{"compound": "ordered In0.5Al0.5P", "space_group": "P3m1, trigonal", "method": "LDA", "C13 [GPa]": 41.74, "C33 [GPa]": 162.0, "C44 [GPa]": 31.96, "Hill-averaged Poisson ratio": 0.286, "HV (empirical estimate) [GPa]": 5.942, "longitudinal sound velocity vl (polycrystalline) [km/s]": 5.888}
{"compound": "GaS", "system": "freestanding sheet, using the GaSe cell parameters", "method": "PBE+D3(BJ)", "EA [eV]": 4.54}
{"compound": "Hg3AsSe4I", "space_group": "P6_3mc, hexagonal", "system": "applied [1-100]–[11-20] shear of +1.12%", "method": "PBE+D3(BJ)", "mean NN distance [Å]": 2.596, "minimum first-shell coordination distance d_min of Se [Å]": 2.439, "maximum distance from Se to its first-shell neighbors [Å]": 2.689}
{"compound": "InGaNAs", "space_group": "P3m1, trigonal", "system": "(11-20) plane strained biaxially by +0.5%", "method": "MACE-MPA-0 (machine-learned potential)", "E_strained − E_unstrained [meV atom⁻¹]": 0.363, "average in-plane normal stress (+ tensile, − compressive) [GPa]": 0.598}